Compound	Space group	Method	Remark	Highest-frequency Γ mode without LO–TO splitting [1/cm]
ThTc2Si2	I4/mmm	DFT-r2SCAN	doubtful: the k-mesh, or the interpolation on it, may be too coarse; without LO-TO splitting	389